Calculated properties

r2SCAN meta-GGA predicts that Pt<sub>5</sub>Rh<sub>6</sub>Ta(010) surface (space group Cmmm, orthorhombic) (thickness t = 11.6 Å) has a surface energy γ of 2.2 J m-2. rVV10 gives a sheet of TaTe5 (space group Cmcm) (1 layer) a cleaving energy of 0.4 J m-2. vdW-DF-cx gives LaYRu2Si2 (space group P4mm) (remark: doubtful: it includes the strain energy of another functional's geometry) a formation energy per atom of -0.8 eV/atom. WC predicts that AlCuNi(001) surface (space group Cmcm, orthorhombic) (thickness t = 9.5 Å) has an E<sub>vac</sub> − E<sub>F</sub> of 4.8 eV. r2SCAN meta-GGA gives Lu substituting for Yb (Lu<sub>Yb</sub>) in anti-Th3P4-type Yb<sub>4</sub>As<sub>3</sub> (1 of 16 replaced) a substitution energy of -1.0 eV. PBEsol+D3 gives ZnAuCaSr(010) surface (space group Amm2, orthorhombic) (thickness t = 4.3 Å) an E<sub>vac</sub> − E<sub>F</sub> of 2.6 eV. DFT (PBEsol) gives Na<sub>2</sub>SrSeS (space group C2/m, monoclinic) an electron effective mass of 0.24 m_e. HSEsol predicts that the (001) surface of AgSbS2 (space group P2/c) (10.8 Å film) has an E<sub>vac</sub> − E<sub>CBM</sub> of 3.9 eV. r2SCAN meta-GGA gives NiPd3Au2Zn2 (space group Fmmm) a total magnetic moment per atom of 0.1 Bohr magnetons per atom. WC gives SnCd<sub>2</sub>S<sub>2</sub>Se (space group P3m1, trigonal) (remark: doubtful: it includes the strain energy of another functional's geometry) a formation energy per atom of -0.5 eV/atom. DFT-LDA predicts that the (100) surface of SrNbIr (space group P4/nmm) (4.5 Å film) has an E<sub>vac</sub> − E<sub>F</sub> of 1.7 eV. r2SCAN meta-GGA predicts that Zn<sub>2</sub>SrF<sub>6</sub>(11-20) surface (space group P-31m, trigonal) (thickness t = 5.3 Å) has a surface energy γ of 0.5 J m-2.